When a vacuum-separated ZrO2 (001) slab containing 6 cation layers and constructed from the monoclinic structure (space group P21/c) (clean film held at +1.5% biaxial lattice strain) is calculated with r2SCAN+rVV10 (remark: not checked against measurements; the k-mesh can miss a band edge), the ionisation energy (mean of both faces) is 7.20 eV, the electron affinity (mean of both faces) is 3.28 eV and the calculated band gap (counting any surface states) is 3.92 eV. We ran HSE on an Ag-for-Ga substitution (Ag(Ga)) in InGaZnO4 (indium gallium zinc oxide) (P2/m, No. 10) (Ga and Zn ordered in rows, charge -1, spin 1/2, about Cs symmetry, nucleus: O with 2 Zn at 1.91 Å, 1 Ga at 1.96 Å and 1 Ag at 2.23 Å, 2.23 Å from the atom with the most spin) and found that its principal ¹⁷O hyperfine value (smallest in size) is -12.0 MHz, its principal ¹⁷O hyperfine value (middle in size) is -12.1 MHz, its principal ¹⁷O hyperfine value (largest in size) is -46.6 MHz and its core-polarization part of the isotropic ¹⁷O hyperfine coupling is 9.27 MHz. When a Bi-for-Hf substitution (Bi(Hf)) in monoclinic HfO2 is calculated with r2SCAN with HSE06 band edges (remark: a charge may not be stable; this method missed its lab check on levels), the zero phonon line (electron capture at charge 0) is 3.77 eV, the relaxation energy (electron capture at charge 0) is 0.75 eV, the mean phonon energy (electron capture at charge 0) is 74 meV, the lower bound on the Huang Rhys factor (electron capture at charge 0) is 10.2, the classical barrier to nonradiative capture (electron capture at charge 0) is 3.02 eV and the emission width at 300 K (electron capture at charge 0) is 0.59 eV. We ran DLPNO-CCSD(T)/CBS//B3LYP-D4 plus ωB97M-V/SMD solvation with no outer waters and a literature proton hydration energy on the aqueous-phase deprotonation [In(C2HO4)(H2O)6]²⁺ → [In(C2O4)(H2O)4]⁺ + H⁺ + 2 H2O (ligand, in any protonation state: oxalate) (remark: the same calculation in ωB97M-V/SMD missed its lab check; the method's mean absolute error on like measurements is 4.4 log units) and found that its pKa at 25 °C is -10.4. When the sublimation reaction 2 CdI2(s) → Cd2I4(g) (layered structure, space group P-3m1, 1 formula unit per primitive cell) is calculated with rev-vdW-DF2 (remark: this method missed its lab check on differences between like compounds), the change in zero-point energy on sublimation is -1.3 kJ/mol. We ran ωB97M-V/C-PCM//B3LYP-D4 on the aqueous cleavage of the Si-N bond of Si(NH2)2(OH)-NH2 (a cluster model of silicon nitride) by H3PO4 (3 further explicit waters, etchant at 1 mol/L, associative path) (remark: this method missed its lab check) and found that its Gibbs energy of the reactant complex relative to the separated reactants (25 °C) is -7.6 kJ/mol, its Gibbs energy of the first transition state relative to the separated reactants (Si-O forms and H transfer, 25 °C) is 6.5 kJ/mol, its Gibbs energy of the first intermediate relative to the separated reactants (adduct, 25 °C) is -67.1 kJ/mol, its Gibbs energy of the second intermediate relative to the separated reactants (adduct, 25 °C) is -67.4 kJ/mol, its Gibbs energy of the second transition state relative to the separated reactants (Si-N breaks, 25 °C) is -27.0 kJ/mol and its Gibbs energy of the product complex relative to the separated reactants (25 °C) is -66.6 kJ/mol. We ran r²SCAN on a Zn atom (bonded to 5 O; 3.83 Å from the defect) at an O vacancy holding two H (charge 0; as two H on metals; the missing O was bonded to 3 Ga; nearest metals Ga at 1.8 Å, Ga at 2.0 Å, Ga at 2.4 Å, Ga at 2.8 Å and Zn at 3.2 Å) in amorphous In-Ga-Zn oxide (In:Ga:Zn = 1:4:1) (remark: not checked against measurements; a learned potential made the glass; with the core hole its sign may differ) and found that its initial-state Zn 1s binding-energy shift (relative to its element's mean in the defect-free film) is -0.36 eV and its initial-state Zn 1s binding-energy shift (relative to the same atom without the defect) is 0.03 eV. When the gas-phase dissociative ionization e⁻ + WClBr → WBr + Cl⁺ + 2 e⁻ is calculated with CCSD(T)//ωB97X-D3(BJ) (remark: not checked against measurements; a ground state's spin is unsure), the thermochemical threshold energy at 0 K is 17.38 eV. We ran HSE on FeB-type TiB (remark: not checked against measurements) and found that its Fermi surface area summed over both spins is 28.5 Å⁻², its mean Fermi velocity is 5.50 ×10⁵ m/s and its density of states at the Fermi level is 0.347 states/(eV atom). When one H2 molecule in low-density a-SiO2 (most favorable site in one cell, center to nearest glass atom 3.05 Å before insertion, shortest contact after insertion 2.75 Å for H–O) is calculated with r2SCAN+rVV10 (remark: not checked against measurements; the glass is a bond-switching model), the solution energy (from the free gas, negative if bound) is -0.12 eV and the zero-point correction to the solution energy is 0.05 eV. We ran ωB97M-V//ωB97X-D3(BJ) on the gas-phase silylation NbCl5 + SiH2Cl2 → Nb(SiHCl2)Cl4 + HCl (remark: not checked against measurements) and found that its activation enthalpy at 298 K (from separated reactants, singlet path) is 126.7 kJ/mol. When the elementary step SiHCH3* + * → SiCH3* + H* on NiSi2(111) with Si termination is calculated with harmonic transition-state theory on RPBE//rev-vdW-DF2, the log10 of the forward rate constant in s⁻¹ (200 °C) is 9.6, the log10 of the forward rate constant in s⁻¹ (300 °C) is 10.2, the log10 of the forward rate constant in s⁻¹ (400 °C) is 10.6 and the log10 of the backward rate constant in s⁻¹ (300 °C, per site at unit coverages) is 9.0. We ran GGA-PBEsol on Ga-substituted wurtzite Al0.75Sc0.25N (33.3% cation-site substitution) (zero pressure, single Al20Ga16Sc12N48 SQS realization, uniform (no nucleation or domain walls) switching through the layered hexagonal structure) and found that its spontaneous polarization (half the charge switched along c) is 120.0 μC/cm². When CHF3 on NH-terminated TiN(111), with 1 ML NH in the next-layer N sites (intact molecule, surface coverage 1.08 nm^-2) is calculated with vdW-DF2 (remark: not checked against measurements; an idealized termination), the adsorption energy (negative if bound) is -0.25 eV. We ran RPBE on In diffusion along the Σ9 (221)[1-10] symmetric tilt grain boundary in fcc Cu (remark: the same calculation in r2SCAN missed its lab check; may depend on the cell's width) and found that its migration barrier of the pair of substitutional In and a vacancy on Cu sites (along [11-4]) is 1.11 eV and its migration barrier of the In interstitial or interstitialcy (along [11-4]) is 0.64 eV. When the surface reaction CoH(PF3)_ads → CoH_ads + PF3_ads over Co(0001) is calculated with r2SCAN+rVV10//rev-vdW-DF2 (remark: the same calculation in rev-vdW-DF2 missed its lab check; a ligand is bound by another atom than usual), the activation barrier from the adsorbed reactant is 0.66 eV. We ran r²SCAN on an In atom (bonded to 5 O and 1 H; to 6 O without the defect; 2.07 Å from the defect) at an O vacancy holding two H (charge +2; as one H on metal and a hydroxyl; the missing O was bonded to 3 In and 1 Zn; nearest metals Zn at 1.8 Å, In at 2.1 Å, In at 2.4 Å, In at 2.4 Å and Ga at 3.8 Å) in amorphous In-Ga-Zn oxide (In:Ga:Zn = 2:1:1) (remark: such values missed their lab check, which had only other elements; a learned potential made the glass) and found that its quadrupole coupling C_Q of ¹¹⁵In is 333 MHz and its field-gradient asymmetry η is 0.46. When the aqueous cleavage of the Si-Si bond of SiH3-SiH3 (a cluster model of silicon) by HF with HCl (3 more waters included explicitly, 1 mol dm⁻³ etchant with its components already associated, proceeds directly with no adduct) is calculated with PBE0-D3(BJ)/SMD//B3LYP-D4 (remark: this method missed its lab check; the change with temperature is unreliable), the log10 of the Eyring rate per bond in s⁻¹ (80 °C, 1 mol/L of preassociated etchant) is -5.5. When the Ne–P pair (neutral atoms, isolated) (lowest electronic state obtained, classical binary collision, repulsive part of the potential only, neon on phosphorus at rest, incident energy in the lab frame) is calculated with scalar-relativistic r2SCAN (remark: not checked against measurements), the nuclear stopping cross section (at 165 eV) is 174 eV Å², the nuclear stopping cross section (at 495 eV) is 305 eV Å², the nuclear stopping cross section (at 1652 eV) is 431 eV Å² and the nuclear stopping cross section (at 4955 eV) is 514 eV Å². When an additional Cl atom in a-Ta36Si14N50 (in one cell, at the most stable site, with nearby atoms Ta 2.49, Si 2.63, N 2.67, N 2.73, N 2.74, N 2.78, Ta 2.79, N 2.83, N 2.84, Ta 2.84 Å away, without zero-point energy) is calculated with RPBE on rescaled r2SCAN geometries (remark: not checked against measurements; the glass itself settled at a site, which makes this unsure; a learned potential made the glass), the solution energy at the most stable site (per atom, from Cl2 gas) is 0.35 eV. When the gas-phase dissociative ionization e⁻ + CFBr2I → CBr2I + F⁺ + 2 e⁻ is calculated with ωB97M-V//ωB97X-D3(BJ), the thermochemical threshold energy at 0 K is 21.85 eV. When an O-for-P substitution (O(P)) in InP (indium phosphide) (charge state q = 0, spin S = 1/2, defect density 1×10²⁰ cm⁻³) is calculated with HSE06 (partly with r2SCAN force constants) + T-matrix and Boltzmann transport (remark: the same calculation in r2SCAN missed its lab check; leaves out scattering by the defect's spin or reorientation), the reduction of the lattice thermal conductivity at 300 K is 33 % and the added thermal resistivity at 300 K is 7.0 m K/kW. We ran PBEsol ΔSCF on r2SCAN+rVV10 geometries on a surface Al atom (bonded to 6 Ru and 2 Al, and to F of the adsorbate; 0.1 Å above the adsorbate-free surface's top heavy atom; one of 2 alike) beside intact adsorbed WF6 on bare RuAl(110) (coverage 1.00 per nm²) (remark: its lab check passed, but had no case like this; partly dissociated, with a bond stretched by over 18%; at best metastable, as a reacted form is lower) and found that its core-level Al 2p3/2 binding-energy shift (relative to the substrate's own line) is 0.77 eV. When H2 adsorbed on Ir(111) precovered with 1.2 (MeCp) per nm² (1.61 nm² cell) is calculated with rev-vdW-DF2 (remark: this method missed its lab check on clean surfaces; the clean surface's cell may differ in width), the change in adsorption energy from the clean surface (positive if weaker) is -0.04 eV.